{"compound": "amorphous Ga-Zn oxide (Ga:Zn = 5:1)", "system": "Ga atom (neighbours O at 1.84, 1.93, 1.93, 1.94 and 2.15 Å; nearest metal Ga at 2.87 Å; 2.54 Å from the defect) at interstitial H (charge 0; as H on metal; nearest metals Zn at 1.8 Å, Zn at 2.3 Å, Ga at 2.5 Å, Ga at 2.9 Å and Ga at 3.1 Å)", "method": "LAK on r2SCAN geometries", "remark": "a learned potential made the glass; the isotropic part lacks core polarization; this form is never the stable one in HSE06", "⁶⁹Ga isotropic hyperfine coupling constant [MHz]": -29.2, "⁶⁹Ga principal HFCC (smallest in magnitude) [MHz]": -28.3, "intermediate-magnitude ⁶⁹Ga A-tensor principal component [MHz]": -29.1, "largest-magnitude ⁶⁹Ga A-tensor principal component [MHz]": -30.1}